1. C₂H₄ adsorbed on Ir(111), 1.03 nm² cell: rev-vdW-DF2 work function Φ at 1.0 nm⁻² 5.33 eV, average Bader charge per adsorbate at a coverage of 1.0 nm⁻² -0.10 e, work function Φ at 1.9 nm⁻² 5.03 eV, average Bader charge per adsorbate at a coverage of 1.9 nm⁻² -0.13 e, work function Φ at 2.9 nm⁻² 4.80 eV, average Bader charge per adsorbate at a coverage of 2.9 nm⁻² -0.15 e